First-principles data

| formula | space group | case | theory | remark | result |
|---|---|---|---|---|---|
| theta-Al2O3 | C2/m | interstitial H next to interstitial H, charge -1, spin 1/2, about C1 symmetry | PBEsol on HSE06 geometries | this charge is never the stable one | integrated spin density summed over all Al sites 0.09 electrons; integrated spin density summed over all H sites 0.48 electrons; integrated spin density summed over all O sites 0.43 electrons |
| aluminum nitride | - | magnesium-zirconium pair (Mg_Al–Zr_Al), +1 charge state, S = 1/2, symmetry close to Cs | r²SCAN on HSE06 geometries | - | integrated spin density summed over all Al sites -0.01 electrons; integrated spin density summed over all Mg sites 0.02 electrons; integrated spin density summed over all N sites 0.98 electrons; integrated spin density summed over all Zr sites 0.00 electrons |
| hafnon (hafnium silicate) | - | aluminum-aluminum pair (Al_Si–Al_Si), -1 charge state, S = 1/2, symmetry close to Cs | r²SCAN on HSE06 geometries | this charge is never the stable one | integrated spin density summed over all Al sites -0.01 electrons; integrated spin density summed over all Hf sites -0.03 electrons; integrated spin density summed over all O sites 1.04 electrons; integrated spin density summed over all Si sites 0.00 electrons |
| hexagonal germanium dioxide | - | aluminum-silicon pair (Al_Ge–Si_Ge), spin-1 center in the +1 charge state, symmetry close to C1 | HSE | - | integrated spin density summed over all Al sites -0.02 electrons; integrated spin density summed over all Ge sites -0.01 electrons; integrated spin density summed over all O sites 2.05 electrons; integrated spin density summed over all Si sites -0.01 electrons |